Calculated properties

Within r²SCAN, ZrTaPd$_{14}$ intermetallic (No. 123) is found to have a permittivity at 633 nm (ε1) of -1.2 and a permittivity at 633 nm (ε2) of 37.

the zirconium telluride ZrTe (No. 129) was studied in HSE, where its calculated band gap equals 0.0 eV.

Ba2AuScO6 (R-3m) was studied in r²SCAN, where its field gradient Vzz (Sc) equals -0.138 ×10²¹ V/m², its field gradient's asymmetry (Sc) equals 0.00, its quadrupole coupling size (Sc) equals 0.736 MHz and its highest NQR line (Sc) equals 0.158 MHz.

Nb3NiSi3 (C2/m) was studied in r²SCAN, where its energy of formation equals -0.7 eV/atom.

the silver protactinium vanadium sulfide AgPaVS$_{4}$ (No. 74) was studied in r²SCAN, where its electrons per atom (filled shells, Ag 4d) equals 9.8, its band centre from the valence band top (filled shells, Ag 4d) equals -3.98 eV, its electrons per atom (filled shells, Pa 6d) equals 2.7, its electrons per atom (filled shells, Pa 5f) equals 1.7, its band centre from the valence band top (filled shells, Pa 5f) equals -2.09 eV and its electrons per atom (filled shells, V 3d) equals 3.7.

Within r²SCAN shifted to the HSE06 gap, Cs3RbAg2F9 (P-3m1) is found to have a refractive index at 589 nm (across c) of 1.41 and a refractive index at 589 nm (along c) of 3.64.

the magnesium ruthenium boride MgRuB$_{2}$ (No. 62) was studied in r²SCAN, where its field gradient Vzz (Mg) equals 0.49 ×10²¹ V/m², its field gradient's asymmetry (Mg) equals 0.53, its quadrupole coupling size (Mg) equals 2.36 MHz, its highest NQR line (Mg) equals 0.676 MHz, its field gradient Vzz (Ru) equals 6.34 ×10²¹ V/m² and its field gradient's asymmetry (Ru) equals 0.18.

Within r²SCAN, Mg5Zn2In4 (Pbam) is found to have a mean Bader basin volume (Mg) of 7.5 Å³, a mean Bader basin volume (Zn) of 28.3 Å³ and a mean Bader basin volume (In) of 34.6 Å³.

Within r²SCAN+rVV10 shifted to the HSE06 gap, C$_{8}$H$_{8}$O$_{3}$ (No. 9) is found to have a refractive index at 589 nm (along b) of 1.57, a refractive index at 589 nm (at 24° from c) of 1.77 and a refractive index at 589 nm (at 40° from a) of 2.09.

PbLa2F8 (C2/m) was studied in r²SCAN, where its volume equals 14 Å³/atom.

CrNi$_{9}$Al$_{2}$ intermetallic (No. 123) was studied in r²SCAN, where its site moments (Cr) equals 2.27 μB.

Ta$_{4}$FeCo intermetallic (No. 97) was studied in r²SCAN, where its bulk modulus equals 214 GPa.

Within r²SCAN+rVV10, the cesium ytterbium bismuth phosphide Cs$_{2}$Yb$_{2}$BiP (No. 99) is found to have an energy of formation of -0.9 eV/atom.

Within r²SCAN+rVV10, Ca2Zn3Bi4 (Cmce) is found to have a reflectance (450 nm) of 60 %, a reflectance (550 nm) of 61 %, a reflectance (633 nm) of 59 % and a reflectance (650 nm) of 59 %.

Within r²SCAN+rVV10 shifted to the HSE06 gap, the cesium indium bismuth hydride CsInBiH (No. 156) is found to have a refractive index at 589 nm (across c) of 3.29 and a refractive index at 589 nm (along c) of 2.72.

the rubidium silver platinum chloride RbAgPtCl$_{6}$ (No. 149) was studied in r²SCAN+rVV10, where its distance to the next valence band equals 0.00 eV.